compound  space group  system  functional  remark  result
(0001)-oriented hexagonal La2O3 with a hydroxylated surface carrying 10.0 OH sites per nm²  -  C atom (in C7H12HfNO; bonded to 3 H and N; one of 2 alike) of the adsorbed product of the step O-Hf(C5H5)(NMe2)2* + H2O → O-Hf(C5H5)(NMe2)(OH)* + HNMe2 (earlier: HfCp(NMe2)3 binds at O-H and loses NMe2 as HNMe2), surface coverage 0.83 nm⁻²  HSE06 ΔSCF on r2SCAN+rVV10 geometries  not checked against measurements; one of several forms of this termination; the surface is metastable, as it has a lower form; the product may have lower forms; a little less sure, as it converged slowly  C 1s binding energy shift vs. C bound to 3 H and N in HfCp(NMe2)3 vapor -1.47 eV
low-cristobalite SiO2(101) (single-silanol coverage: 4.9 nm⁻²)  -  band of the O-H stretch of weakly hydrogen-bonded OH bonded to Hf and Si (one mode per cell) at the reacting site after the step O-HfCl3* + tBuOH → O-HfCl2(OtBu)* + HCl (earlier: HfCl4 binds at O-H and loses Cl as HCl), 1.6 nm² supercell  r2SCAN+rVV10  not checked against measurements; the product may have lower forms  infrared band strength per cell for out-of-plane polarisation 2.0 km/mol
diamond cubic Si  Fd-3m  Sb on Si's site next to Te on Si's site, net spin 0 μB at charge +1 and 1 μB at charge 0  HSE06 + one-dimensional multiphonon theory  it has rearranged away from the named sites; depends on the cell's size; from an extrapolated curve; near or past the s-wave limit, so it only shows fast capture; such values missed their lab check badly, and real capture can be far faster  direct multiphonon electron capture cross-section at room temperature, charge state +1 2.8e-13 cm²; direct multiphonon electron capture cross-section at 150 K, charge state +1 4.3e-13 cm²; direct multiphonon electron capture cross-section at 450 K, charge state +1 2.1e-13 cm²; direct multiphonon electron capture coefficient at room temperature for the defect in charge state +1 5.9e-06 cm³/s; local Arrhenius activation energy of the electron-capture cross-section σ_n at about 300 K, trap charge +1 before capture -0.02 eV
reaction SiOC(CH3)(CHC(CH3)(O))* → acac* + Si* on Sc/Si-terminated ScSi(010) (axes c < a < b)  -  acac: acetylacetonate  r2SCAN+rVV10//rev-vdW-DF2  the same calculation in rev-vdW-DF2 missed its lab check  forward barrier E_a,fwd, referenced to the adsorbed reactant 0.22 eV
amorphous InGaZnO4 (cooled at 3 K/ps)  -  In atom (neighbours O at 2.12, 2.14, 2.15, 2.16, 2.25 and 2.29 Å; nearest metal Ga at 3.17 Å; 4.9 Å from the defect) at an O vacancy holding one H (charge 0; as H on metal; the missing O was bonded to 2 In and 1 Zn; nearest metals In at 1.9 Å, In at 2.1 Å, Zn at 2.1 Å, Ga at 3.3 Å and Zn at 3.4 Å)  HSE06 on r2SCAN geometries  a learned potential made the glass; it may ionize in a larger cell; this form is never the stable one in HSE06  s contribution to the local spin moment in the PAW sphere 0.008 electrons; p-electron spin moment of the atom within its PAW sphere 0.004 electrons; n_d↑ − n_d↓ in the atom's PAW sphere 0.001 electrons
the reaction TaH(NH2)Cp2* → Ta(NH2)Cp2* + H* on N-terminated ε-TaN(10-11)  -  -  RPBE//rev-vdW-DF2  an adsorbate's ring lies on the surface, and has nearly left its metal  forward barrier E_a,fwd, referenced to the adsorbed reactant 0.27 eV
P substituting for Si, plus added H, near the SiO2/Si(001) interface in structural model 3  -  distance from interface 1 into the Si: 7.7 Å  HSE06  one site in one model; the passivant doesn't stay bonded at the defect; not checked against measurements  binding energy of H relative to a free H atom (positive if bound), charge state 0 before and after binding 1.63 eV; hydrogen binding energy referenced to the free atom for a Fermi level in the middle of the silicon band gap (positive when bound) 1.11 eV; E_bind (isolated H atom reference, E_F = E_CBM(Si), > 0 if bound) 1.63 eV
IrSi  Pnma, #62  vacancy-mediated migration of Li, Si-site species + V_Si pair, cell setting b < a < c, chemical-potential range cut off by elemental precipitation or spontaneous vacancies, stability against other compounds not imposed  RPBE on r2SCAN geometries  the same calculation in r2SCAN missed its lab check; diffusion in real samples may be far faster  Q with thermal equilibrium vacancies (Ir-rich limit) 2.47 eV; Q with thermal equilibrium vacancies (Si-rich limit) 3.79 eV
rutile SnO2  -  defect pair of an Al atom occupying a Sn lattice site and a Nb atom occupying a Sn lattice site, charge +1, spin 1/2, about Cs symmetry, nucleus: Nb with 6 O at 1.89 to 2.08 Å, part of the defect, 4.69 Å from the atom with the most spin  HSE06  not checked against measurements  ⁹³Nb quadrupolar coupling constant (C_Q) -64.4 MHz; EFG asymmetry parameter η 0.81
O vacancy close to the o-HfO2(100)/a-SiO2 heterointerface  -  depth 4.5 Å in o-HfO2 (from interface 1), 3-fold Hf-coordinated site  HSE06  one site in one model  net spin magnetic moment in charge state 0 0.00 μB; smallest Hf-Hf interatomic distance across the vacant site (charge state 0) 3.46 Å
O2 adsorbed on Al/Cu-terminated η2-CuAl(001) (axes b < c < a)  -  -  r2SCAN+rVV10//rev-vdW-DF2  the same calculation in rev-vdW-DF2 missed its lab check on binding energies; some starts fell apart, so it may be short-lived  harmonic free energy of adsorption at 10 Pa and 200 °C -2.11 eV; harmonic free energy of adsorption at 10 Pa and 300 °C -1.87 eV; harmonic free energy of adsorption at 10 Pa and 400 °C -1.63 eV
polar orthorhombic (Pca21) HfO2 with Y on 6.25% of the cation sites and H on 3.12% of the anion sites  -  stress-free, one quasi-random Hf30Y2O62H2 cell, uniform polarization reversal with oxygen crossing the cation planes, through Pbcm  LDA  the same calculation in r2SCAN+rVV10 missed its lab check; real films switch at far lower fields  forward intrinsic coercive field (maximum-slope estimate from the switching path) 20.6 MV/cm; intrinsic coercive field for backward switching, from the steepest slope of the energy path 20.7 MV/cm
cubic rocksalt (B1) Al0.75Sc0.25N with magnesium and zirconium substituting 2.08% and 2.08% of the cations, respectively  -  zero external stress, random alloy modelled by one Al34Sc12ZrMgN48 SQS  LDA  the same calculation in r2SCAN+rVV10 missed its lab check  relative energy (wurtzite phase = 0) 46.7 meV per formula unit
alpha-Al2O3  -  Cd atom occupying an Al lattice site, charge +1, spin 1, about C3 symmetry, nucleus: O with 4 Al at 1.85 to 2.00 Å, 3.81 Å from the atom with the most spin, mean of 3 alike  HSE06  -  ¹⁷O principal hyperfine coupling constant (smallest in magnitude) -0.28 MHz; ¹⁷O HFC principal value A_ii (second largest in magnitude) -0.39 MHz; oxygen-17 hyperfine interaction tensor eigenvalue farthest from zero -8.75 MHz; core spin-polarisation contribution to A_iso(¹⁷O) 2.27 MHz
amorphous indium-gallium oxide (1:1 In:Ga)  -  In atom (bonded to 5 O at 2.03 to 2.32 Å) (the lower in coupling of 2 such), non-defective cell, melt-quench realization 7  r2SCAN  such values missed their lab check, which had only other elements; a learned potential made the glass  ¹¹⁵In nuclear quadrupole coupling constant (C_Q) -131 MHz; EFG asymmetry parameter η 0.23
one H atom interacting with a free-standing 1H-WS2 monolayer containing one V_S on its top face  -  -  RPBE-D3(0) on r2SCAN+rVV10 geometries  barely checked against measurements  deepest-site energy referenced to an adatom on the defect-free sheet -1.92 eV